When cubic LaSn3 (110) on rhombohedral MoS2 (0001) is calculated with r2SCAN+rVV10 (remark: this method failed a lab check: work of separation), the W_sep is 0.73 J/m².